Computed values

- Cu deposition on the (111) face of Cu via thermal ALD half-cycles of Cu(acac)2 and CH3CH2OH, doses: 10 Pa for 2 s then 100 Pa for 10 s, with 5 s purges, acac: acetylacetonate: a mean-field microkinetic model on rev-vdW-DF2 (worse than guessing on published processes) (remark: this model missed its lab check; the precursor already loosens a ligand as it lands; the model has no sink for the precursor's carbon, so any that stays limits growth; self-limited growth, with solid C favoured; not yet steady) net Cu growth per cycle (400 °C) 0.21 atoms/nm²